## monoclinic AgLa$_3$O$_6$ (space group #10), electrons as charge carriers
r2SCAN + SOC results
Seebeck coefficient at 900 K (doping 1e+18 per cm³): -714 μV/K
Seebeck coefficient at 900 K (doping 1e+19 per cm³): -522 μV/K
Seebeck coefficient at 900 K (doping 1e+20 per cm³): -323 μV/K
Seebeck coefficient at 900 K (doping 1e+21 per cm³): -128 μV/K

## monoclinic Ta$_2$BaN$_4$ (space group #9), hole carriers
HSE06 + SOC results
Seebeck coefficient at 900 K (doping 1e+18 per cm³): 780 μV/K
Seebeck coefficient at 900 K (doping 1e+19 per cm³): 582 μV/K
Seebeck coefficient at 900 K (doping 1e+20 per cm³): 384 μV/K
Seebeck coefficient at 900 K (doping 1e+21 per cm³): 189 μV/K

## trigonal V$_2$ScBiO$_8$ (space group #164), hole carriers
r2SCAN + SOC results
Seebeck coefficient at 900 K (doping 1e+18 per cm³): 774 μV/K
Seebeck coefficient at 900 K (doping 1e+19 per cm³): 576 μV/K
Seebeck coefficient at 900 K (doping 1e+20 per cm³): 377 μV/K
Seebeck coefficient at 900 K (doping 1e+21 per cm³): 179 μV/K

## Ag3InGa2Se6 (space group I-4), electrons
r2SCAN + SOC results
remark: The undoped crystal's own electrons and holes change the coefficient by 10 μV/K or more up to 10¹⁸ per cm³ at 900 K, and the second set's often at heavier doping and lower temperature too. Those values hang on the gap, and on giving electrons and holes the same relaxation time. r2SCAN usually makes a gap too narrow. HSE06 gives these bands a gap of 1.21 eV
Seebeck coefficient at 900 K (doping 1e+18 per cm³): -326 μV/K
Seebeck coefficient at 900 K (doping 1e+19 per cm³): -171 μV/K
Seebeck coefficient at 900 K (doping 1e+20 per cm³): -59 μV/K

## orthorhombic Bi$_2$Te$_3$ (bismuth telluride) (space group #42), electrons as charge carriers
HSE06 + SOC results
Seebeck coefficient at 900 K (doping 1e+18 per cm³): -59 μV/K
Seebeck coefficient at 900 K (doping 1e+19 per cm³): -81 μV/K
Seebeck coefficient at 900 K (doping 1e+20 per cm³): -108 μV/K

## trigonal Sr$_2$BaSb$_2$ (space group #164), electrons as charge carriers
HSE06 + SOC results
Seebeck coefficient at 900 K (doping 1e+18 per cm³): -678 μV/K
Seebeck coefficient at 900 K (doping 1e+19 per cm³): -481 μV/K
Seebeck coefficient at 900 K (doping 1e+20 per cm³): -286 μV/K
Seebeck coefficient at 900 K (doping 1e+21 per cm³): -116 μV/K

## β-magnesium silver antimonide (space group #129), hole carriers
r2SCAN + SOC results
remark: The undoped crystal's own electrons and holes change the coefficient by 10 μV/K or more up to 10²¹ per cm³ at 300 K, up to 10²¹ at 600 K and up to 10²¹ at 900 K, and the second set's often at heavier doping and lower temperature too. Those values hang on the overlap, and on giving electrons and holes the same relaxation time. r2SCAN can close a real gap. HSE06 gives these bands no gap
Seebeck coefficient at 900 K (doping 1e+18 per cm³): 15 μV/K
Seebeck coefficient at 900 K (doping 1e+19 per cm³): 15 μV/K
Seebeck coefficient at 900 K (doping 1e+20 per cm³): 18 μV/K
Seebeck coefficient at 900 K (doping 1e+21 per cm³): 32 μV/K

## monoclinic SrP$_3$ (space group #12), hole carriers
HSE06 + SOC results
Seebeck coefficient at 900 K (doping 1e+18 per cm³): 485 μV/K
Seebeck coefficient at 900 K (doping 1e+19 per cm³): 468 μV/K
Seebeck coefficient at 900 K (doping 1e+20 per cm³): 272 μV/K
Seebeck coefficient at 900 K (doping 1e+21 per cm³): 75 μV/K